Compound & Symmetry & System & Functional & Result & measured \\
\hline
tetragonal Rb2NaAgTe2 (rubidium sodium silver telluride) & #115 & - & PBE & mean atomic volume 36 Å^3/atom & - \\
monoclinic Pb2PtI6 (lead platinum iodide) & #14 & - & r²SCAN+rVV10 & mean atomic volume 37 Å^3/atom & - \\
orthorhombic cesium metavanadate & #57 & - & r²SCAN+rVV10 & density 4.13 g/cc; cohesive energy (E_coh) 5.44 eV/atom & - \\
cubic LiFeAlSi (lithium iron aluminum silicide) & #216 & - & r2SCAN & maximum on-site magnetic moment 1.64 μ_B; spontaneous magnetization 0.00 T; abs(P(EF)) 0.0 %; min(E_non-FM) − EFM -35 meV per magnetic atom & - \\
tetragonal LiBS2O8 & #81 & - & GW (G₀W₀@r²SCAN) & theoretical band gap 10.8 eV & - \\
Th2SnSe5 & Amm2 & - & r²SCAN+rVV10 & density 7.62 g/cc; formation energy with respect to competing phases 155 meV atom⁻¹; cohesive energy (E_coh) 5.20 eV/atom; DOS at EF 0.03 per eV per atom & - \\
LiOsO3 & P321 & - & r2SCAN & maximum on-site magnetic moment 0.93 μ_B; spontaneous magnetization 0.00 T; min(E_non-FM) − EFM -134.9 meV per magnetic atom & - \\
trigonal HfNb2V6 intermetallic & #164 & spin-restricted & PBE & mean atomic volume 16 Å^3/atom & - \\
ZrTa7NbS & P4/nmm & - & PBE & mean atomic volume 18 Å^3/atom & - \\
PbLuAgF6 & P-6 & - & PBE0 & mean atomic volume 14 Å^3/atom & - \\
trigonal Cu3Al2 intermetallic & #164 & - & r2SCAN & mean atomic volume 14 Å^3/atom & - \\
orthorhombic LiCaF3 (lithium calcium fluoride) & #62 & - & r2SCAN & shear modulus 44 GPa; modulus of elasticity 110 GPa & - \\
hexagonal YCo3Ni2 intermetallic & #191 & - & r2SCAN & shear modulus 42.9 GPa; modulus of elasticity 116 GPa & - \\
trigonal KBaLaI6 (potassium barium lanthanum iodide) & #149 & - & r2SCAN & mean atomic volume 61 Å^3/atom & - \\
orthorhombic IrPS & #31 & - & PBE & net magnetic moment μ 0.0 μB/atom & - \\
monoclinic CaLu2HfO6 (calcium lutetium hafnium oxide) & #7 & - & HSE06 & theoretical minimum direct band gap 6.54 eV & - \\
orthorhombic tellurium trioxide & #62 & - & r2SCAN & heat of formation -0.9 eV/atom & TeO3 (R-3c): formation enthalpy -348 kJ/mol, or -0.902 eV/atom (298 K) \\
orthorhombic neodymium oxide & #51 & - & r2SCAN & density 7.19 g/cc & Nd2O3 (P-3m1): density 7.24 g/cm³ (293 K) \\
hexagonal CsSb4O6Cl & #191 & - & r2SCAN & optical dielectric constant calculated with r2SCAN 3.56 & - \\
hexagonal TaI3Br2 & #194 & - & r²SCAN, of the electrons alone, at long wavelengths & real part of the refractive index 1.990; birefringence 0.037 & - \\
U2Nb & P6/mmm & - & r2SCAN & density 16.55 g/cc; formation energy with respect to competing phases 15 meV atom⁻¹; cohesive energy (E_coh) 5.77 eV/atom; DOS at EF 1.35 per eV per atom & - \\
hexagonal Y2ReOs3 intermetallic & #194 & spin-restricted & PBE & heat of formation -0.3 eV/atom & - \\
cubic CsK3Se (cesium potassium selenide) & #221 & - & PBE & net magnetic moment μ 0.0 μB/atom & - \\
triclinic aluminum vanadate & #2 & temperature: 800 & PET-MAD corrected by r²SCAN, by classical dynamics & average linear thermal expansion coefficient from 300 to 800 K 6.7 ppm/°C & - \\